compound; space group; system; functional; remark; ΔE_sub [eV]
Pd3In; No. 221; Be-for-In substitution (Be_In), 1 out of 8; DFT-PBEsol; -; 1.5
La9Al3N2; P-3m1; Ga substituting for Al (site 2 of 2), 1 in 6; r2SCAN+SOC; doubtful: it includes the strain energy of another functional's geometry; -0.3
Ir3Si; No. 140; Pd-for-Ir substitution (Pd_Ir) (13-fold site), 1 out of 24; PET-MAD-S 1.6 (machine-learned potential); -; 0.4
Ti2Ru3Ir3Al4; No. 44; Fe-for-Ir substitution (Fe_Ir) (next to 6 Al, 4 Ir, 2 Ru and 2 Ti), 1 out of 6; DFT-PBEsol; -; 1.3